* Co4Pt in I4/m: r2SCAN meta-GGA density 12.05 g/cm³, energy above competing phases 58 meV/atom, cohesive energy 4.95 eV/atom, states at Fermi level 0.92 per eV per atom
* Nb₈Mo₆O₇ in P4/mmm: HSEsol density 8.66 g/cm³, energy above competing phases 55 meV/atom